Within HSE06, Zn substituting for Ni (10-fold site) in VNi5In in P4/mmm (1 in 20) is found to have an average DOS within approximately ±0.4 eV of the Fermi level of 0.499 states/eV per atom.

Neutral Va_Sr in tetragonal Sr2Ag4SbAs3 in P-4m2 (30 atoms per supercell) was studied in WC, where its average DOS within approximately ±0.4 eV of the Fermi level equals 0.328 states/eV per atom.

monoclinic Ru5NiPt2 in C2/m was studied in SOGGA11, where its average DOS within approximately ±0.4 eV of the Fermi level equals 1.244 states/eV per atom.

Within r2SCAN, Hf_Ti (14-fold site) in tetragonal Ti5MoBi2 in I4/mmm (substitution level 1/20) is found to have an average DOS within approximately ±0.4 eV of the Fermi level of 0.855 states/eV per atom.

monoclinic In5Sn2Bi5 in C2/m was studied in r2SCAN (remark: doubtful: it relaxed to a cell whose proportions differ from the given one's by over 8%), where its average DOS within approximately ±0.4 eV of the Fermi level equals 0.471 states/eV per atom.

Pd6CuIn5 in C2/m was studied in r2SCAN, where its average DOS within approximately ±0.4 eV of the Fermi level equals 0.357 states/eV per atom.

Co_Pt in tetragonal Mg2LaPt2 in I4/mmm (substitution level 1/10) was studied in r2SCAN, where its average DOS within approximately ±0.4 eV of the Fermi level equals 0.496 states/eV per atom.

Within MS1, Ca2Pd2Si in Fdd2 is found to have an average DOS within approximately ±0.4 eV of the Fermi level of 0.377 states/eV per atom.